{"compound": "Ir deposition on an Ir(111) substrate by thermal ALD with sequential exposures to IrH(PF3)4 and then H2O2", "system": "doses: 10 Pa for 2 s then 100 Pa for 10 s, with 5 s purges", "method": "a mean-field microkinetic model on RPBE//rev-vdW-DF2 (worse than guessing on published processes)", "remark": "this model missed its lab check; etching; that may be false, as this functional puts deposition too far uphill; etching may be this functional's error", "net Ir growth per cycle (100 °C) [atoms/nm²]": -0.36, "net Ir growth per cycle (200 °C) [atoms/nm²]": -8.8, "net Ir growth per cycle (300 °C) [atoms/nm²]": -62, "net Ir growth per cycle (400 °C) [atoms/nm²]": -220}